DFT results

- Cu7Y3Zn2 (space group No. 12), neutral Vac_Cu (6-fold site), 36-atom cell, μi = μi(pure element): HSE (remark: doubtful: it includes the strain energy of another functional's geometry) E_f 1.52 eV